Computed values

Q: What does r2SCAN+U give for Cl6InNpSn [P-31c]?
A: The net magnetic moment is 0.44 μB per atom.